| compound | space group | case | functional | remark | result |
|---|---|---|---|---|---|
| wurtzite GaN | P63mc | In on Ga's site next to a vacancy of Ga, charge -3, atom: N with 2 Ga at 1.84 Å and 1 In at 2.03 Å, 2.0 Å from the defect | r²SCAN ΔSCF | such values missed their lab check | N 1s core-electron binding energy shift (ΔCEBE) relative to the pristine lattice -2.65 eV; initial-state term of ΔE$_{B}$(N 1s) (defective minus perfect crystal) -2.59 eV; core-hole screening component of the nitrogen 1s XPS chemical shift vs. the defect-free crystal -0.06 eV |
| rutile GeO2 | P42/mnm | Au on Ge's site, in its lowest form at each charge | DD-r²SCAN | the supercell may bias an open shell's anisotropy; not checked against measurements | rate of change of formation energy with (001) in-plane biaxial tensile strain at charge 0 -221 meV/%; slope of defect formation energy vs. axial tensile strain, uniaxial stress in the [100] direction, q = 0 -58 meV/% |
| iridium monosilicide (IrSi) | Pnma | Os diffusion via vacancies, Ir sublattice, paired with V_Ir, lattice parameters b < a < c | r2SCAN | - | Bader charge of Os in the lowest-energy configuration -1.16 e; μ(Os) in the lowest-energy state 0 μB; defect-induced volume change upon relaxation, lowest-energy state -4.3 Å3; shortest Os-Si distance in the lowest-energy state 2.41 Å; shortest Os-Ir distance in the lowest-energy state 2.95 Å |
| alpha-quartz SiO2 | P3221 | Cd on Si's site, charge +1, spin 3/2, about C1 symmetry, nucleus: Si with 4 O at 1.60 to 1.67 Å, 1.67 Å from the atom with the most spin | PBEsol on HSE06 geometries | a lower, rearranged state exists; the isotropic part lacks core polarization | isotropic hyperfine constant a(²⁹Si) 10.8 MHz; anisotropic ²⁹Si hyperfine constant b (A∥ = a + 2b) 0.48 MHz |
| encounter complex in the gas-phase protolytic reaction of Sn(CH$_{3}$)$_{2}$(OH)$_{2}$ with H$_{2}$O yielding Sn(CH$_{3}$)(OH)$_{3}$ and CH$_{4}$ | - | singlet spin state | ωB97M-V//ωB97X-D3(BJ) | not checked against measurements | ΔH_298 with respect to the isolated reactants -33.3 kJ mol⁻¹ |
| HfZrO4 | Pc | W on Hf's site next to interstitial H, polar orthorhombic phase, Hf and Zr in alternate (001) planes, charge -2, spin 1/2, about C1 symmetry, nucleus: Zr with 7 O at 2.03 to 2.35 Å, 3.76 Å from the atom with the most spin | PBEsol on HSE06 geometries | hardly checked against measurements for such a metal; the isotropic part lacks core polarization | ⁹¹Zr anisotropic hyperfine coupling constant b (A∥ = a + 2b) -0.82 MHz |
| rhombohedral lanthanum aluminate | - | vacancy–H complex (v$_{\mathrm{Al}}$–H$_{\mathrm{i}}$), net charge -2 e | r2SCAN | - | Bader charge of one O atom 1.4 Å from the defect center -1.49 e; O Bader charge averaged over 2 atoms located 2.0 Å from the center of the defect -1.46 e; O Bader charge averaged over 2 atoms located 2.1 Å from the center of the defect -1.46 e; Bader charge of one O atom 2.5 Å from the defect center -1.45 e; La Bader charge averaged over 4 atoms located 3.0 Å from the center of the defect 2.14 e; Bader charge of one Al atom 3.3 Å from the defect center 2.52 e |
| amorphous gallium zinc oxide with an atomic Ga:Zn ratio of 1:5 | - | Zn atom (neighbours O at 1.92, 1.94, 1.98 and 2.21 Å; nearest metal Zn at 2.82 Å; 5.4 Å from the defect) at an O vacancy holding one H (charge 0; as H on metal; the missing O was bonded to 4 Zn; nearest metals Zn at 1.9 Å, Zn at 2.0 Å, Zn at 2.1 Å, Zn at 2.4 Å and Zn at 3.6 Å) | LAK on r²SCAN geometries | not checked against measurements; a learned potential made the glass; the isotropic part lacks core polarization; this form is never the stable one in HSE06 | isotropic ⁶⁷Zn hyperfine coupling constant 11.1 MHz; smallest-magnitude principal component of the zinc-67 hyperfine interaction 10.3 MHz; intermediate-magnitude ⁶⁷Zn A-tensor principal component 10.5 MHz; zinc-67 principal hyperfine parameter A of largest magnitude 12.4 MHz |
| bismuth cluster (n = 6) on a bare RuO$_{2}$(110) substrate | - | most stable structure located, not reacted with the substrate | RPBE | the same calculation in r2SCAN+rVV10 missed its lab check; a larger cell may hold a lower, longer shape; the slab's magnetism may be an artefact | energy gain per atom on clustering of isolated adatoms (positive if clustering is favorable) 0.50 eV; dissociation energy for loss of one atom as an isolated adatom 0.41 eV; E$_{b}$ = (E$_{slab}$ + n E$_{atom}$ − E$_{cluster}$/slab)/n 2.20 eV; energy to split into supported clusters of 4 and 2 atoms -0.23 eV; energy to split into supported clusters of 3 and 3 atoms 0.02 eV |
| SiBCN (amorphous, 8 at% H, model formula Si$_{28}$B$_{24}$N$_{54}$C$_{8}$H$_{10}$) | - | reaction Si-N + HBr → Si-Br + H-N of one molecule with one Si-N bond, one representative 1.67 Å bond, attacked Si coordinated by 3 N and 1 C, leaving N by 3 Si at 124° and 140° to that bond | transition-state theory on r²SCAN+rVV10 | not checked against measurements; the glass is a bond-switching model; other bonds change too; the attacked bond doesn't fully break; no tunnelling or back reaction | log10 of the frequency factor in s⁻¹ at 25 °C, zero-point term included 13.8; log10 of the frequency factor in s⁻¹ at 400 °C, zero-point term included 13.3; log10 of the frequency factor in s⁻¹ at 900 °C, zero-point term included 13.2 |
| In_i in amorphous Ru$_{50}$Ti$_{50}$ | - | relaxation started from the biggest holes in the network, averaged over sites | RPBE on r²SCAN geometries | the same calculation in r2SCAN missed its lab check; a learned potential made the glass; some hops end in hardly any well; single hops understate the barrier to diffusion | minimum migration energy for one hop 1.02 eV |
| aqueous conversion of [Ga(C3H4N2)2(OH)(H2O)3]²⁺ (octahedral, singlet, ligand bound by 2 ring N, protonated at ring N ×2) to [Ga(C3H4N2)2(OH)(H2O)2]²⁺ (trigonal bipyramidal, singlet, ligand bound by 2 ring N, protonated at ring N ×2) | - | balanced by liquid water; ligand, in any protonation state: imidazole | r²SCAN-D4/SMD//B3LYP-D4 with no outer waters | not checked against measurements | standard-state Gibbs free energy change (25 °C) 5.9 kJ mol⁻¹ |
| gaseous Ru(allyl)Cl(CO)3 | - | name: (allyl)tricarbonylchlororuthenium | G0W0@ωB97X-D3(BJ)//ωB97X-D3(BJ) | not checked against measurements | binding energy of occupied level 19 counted down from the HOMO, degenerate levels counted once 25.9 eV; binding energy of occupied level 20 counted down from the HOMO, degenerate levels counted once 35.4 eV |
| Be_i in amorphous Zr$_{41}$Si$_{11}$N$_{48}$ | - | relaxation started from the biggest holes in the network, averaged over sites | r2SCAN | this method missed its lab check; a learned potential made the glass; the glass settled further at some sites; single hops understate the barrier to diffusion | minimum migration energy for one hop 1.18 eV; solution energy at the transition state of the lowest-barrier hop (bulk Be reference) 0.97 eV |
| product adduct in the gas-phase ligand-exchange reaction of RhCl(PF3)2 with Al(C2H5)3 to give Rh(C2H5)(PF3)2 and Al(C2H5)2Cl | - | spin multiplicity 1 | ωB97X-D3(BJ) | - | entropy change from the isolated reactants at 298 K and 1 bar -207.7 J/(mol K); additional inter-reactant Rh–Al bond distance 2.34 Å; bond order (Mayer) of the additional Rh···Al bonding interaction between the reactants 0.67; additional inter-reactant Rh–C bond distance 2.28 Å; bond order (Mayer) of the additional Rh···C bonding interaction between the reactants 0.49; sum of Hirshfeld atomic charges Σq over the fragment from reactant 1 -0.03 e |
| polar Pca2_1 HfO$_{2}$(001) slab between the (110) faces of two tungsten electrodes shorted together | - | 8 cation planes thick, bcc W strained to fit the film, abrupt single-domain model, polarization counted from cubic fluorite, with 1/2 O removed and 1/2 N added for each outermost cation at its top interface, polarized away from the top interface | TASK on r²SCAN+rVV10 geometries | the same calculation in HSE06 missed its lab check | E$_{C}$ − E$_{F}$ at the interface that the polarisation points away from 2.28 eV; electron SBH at the interface on the head side of the polarization vector 2.86 eV; depth of the valence-band maximum below the electrode Fermi level (P away from the interface) 3.59 eV; E$_{F}$ − E$_{V}$ at the interface that the polarisation points towards 3.01 eV |
| gas-phase dissociative electron attachment e⁻ + Nb(O)HEt2 → NbHEt2⁻ (rearranged) + O | - | - | r²SCAN-D4//ωB97X-D3(BJ) | not checked against measurements | E$_{th}$ (thermochemical, 0 K) 7.31 eV |
| N substituting for O at the 180° domain wall on (010) in ferroelectric orthorhombic (Pca2_1) ZrO$_{2}$ | - | tetragonal mode in phase across the wall, in-register polar layers, -1 charge state, defect position (0.25, 0.75, 0.25) in nonpolar parent cell units, O site of coordination number 3, one defect every 54 Å² of wall | HSE06 on r²SCAN+rVV10 geometries | not checked against measurements; uncorrected for its images' field, which can attract the wall | magnitude of ΔE between the domains on either side of the wall 0.002 eV |
| amorphous InGaZnO$_{4}$ quenched at 3 K/ps | - | O atom (bonded to 1 In, 1 Ga and 1 Zn; 2.83 Å from the defect) at an O vacancy with one H 2.2 Å away (charge -1; as H on metal; the missing O was bonded to 2 Ga and 1 Zn; the metals nearest to the vacant site are Ga at 1.6 Å, Ga at 1.6 Å, Zn at 2.1 Å, Ga at 3.2 Å and Zn at 3.4 Å) | HSE06 on r²SCAN geometries | such values missed their lab check; a learned potential made the glass; metals trap two of the electrons, and in HSE06 such forms are almost never as stable as charge +1 | electric quadrupole coupling constant C_Q of the O-17 nucleus -4.97 MHz |
| Mn_Sc at the Σ11 (113)[1$\bar{1}$0] STGB in L1₂ Al$_{3}$Sc | - | solute coverage of 0.9 nm⁻² | RPBE | not checked against measurements | segregation energy at the most favorable site relative to the corresponding bulk Al$_{3}$Sc site, negative if segregating -0.61 eV |
| reaction Ru(EtCp)2* → Ru(EtCp)* + (EtCp)* on Al/Ru-terminated RuAl(110) | - | - | RPBE//rev-vdW-DF2 | the saddle is mainly another motion than the bond's breaking | saddle-point energy with respect to the gaseous reactant 2.70 eV |
| Cl-decorated Σ3 (111)[1$\bar{1}$0] STGB of BCC W | - | solute coverage of 1.44 nm⁻² | RPBE | the same calculation in r2SCAN missed its lab check | strongest-binding-site segregation energy, relative to the most stable site in bulk W (negative if bound) -2.00 eV |
| hydroxylated (001) surface of anatase TiO$_{2}$ with 4.7 terminal OH groups per nm² | - | surface Ti atom (bonded to 5 O, and to F of the adsorbate; 1.5 Å below the adsorbate-free surface's top heavy atom) beside reacted HF (split into F (on Ti) and H (on O)), coverage 0.78 × 10¹⁴ cm⁻² | r²SCAN on r²SCAN+rVV10 geometries | the real surface's full reconstruction is left out; other products may be lower | ground-state QTAIM charge of Ti 2.33 e; atoms-in-molecules (AIM) charge on Ti with the core vacancy present and its charge counted 2.14 e |
| CH$_{3}$CHOH on Ru(0001) with 1.9 preadsorbed MeCp ligands per nm² | - | slab cell with a surface area of 1.59 nm² | r²SCAN+rVV10//rev-vdW-DF2 | the same calculation in rev-vdW-DF2 missed its lab check on clean surfaces | E$_{f}$ [CH$_{4}$(g)/H$_{2}$O(g)/H$_{2}$(g) reference] 1.42 eV |